Computed values

CuAsS (space group Pbcn) / DFT (PBEsol) (remark: doubtful: the gap is so narrow that the bands may be inverted) / hole mass (harmonic mean over directions): 0.158 m_e
LiCd2GaTe4 (space group I-42m), on the lattice of LiCd2InTe4 / r2SCAN meta-GGA / shear modulus (Hill average): 14.58 GPa / Young's modulus (Hill average): 37.27 GPa / elastic constant C11: 39.66 GPa / elastic constant C12: 20.40 GPa / elastic constant C13: 22.36 GPa
Rb2UBr6 (space group Fm-3m) / HSE06 hybrid DFT / formation energy: -1.81 eV/atom
TaTiSi (space group P4/nmm) / HSE06 hybrid DFT / computed band gap: 0.00 eV
Cu3AsS4 (space group Pmm2) / DFT-LDA / density of states within about 0.4 eV of the Fermi level: 0.484 states/eV per atom
Bi2TeO6 (space group Aea2), +1.5% biaxial strain in the (001) plane / SevenNet-l3i5 (machine-learned potential) / energy relative to the unstrained cell: 4.066 meV/atom / mean in-plane stress, positive in tension: 3.019 GPa
Ga5PAs4 (space group Imm2), +3% biaxial strain in the (001) plane / PET-OMat-S (machine-learned potential) / volume: 23.9 Å³/atom
ZrMo3Se2Te6 (space group P3m1) / r2SCAN+rVV10 / density of states within about 0.4 eV of the Fermi level: 0.235 states/eV per atom
brownmillerite-type Sr2In2O5 / r2SCAN meta-GGA / formation energy: -2.39 eV/atom
Ce2AsCl2I (space group P4mm) / DFT (PBEsol) / largest spin moment on one atom: 0.912 μB / density of states within about 0.2 eV of the Fermi level: 2.796 states/eV per atom / spin polarisation near the Fermi level: 96.22 %
InGaSTe (space group Ima2) / MGGAC / hole mass (harmonic mean over directions): 0.307 m_e
TiMo4Ge3 (space group I4/mmm), on the lattice of TiRu4Ge3 / r2SCAN meta-GGA / elastic constant C33: 336.7 GPa / elastic constant C44: 145.1 GPa / Poisson's ratio (Hill average): 0.385 / longitudinal speed of sound in a polycrystal: 6.378 km/s / transverse speed of sound in a polycrystal: 2.764 km/s / elastic Debye temperature: 388.5 K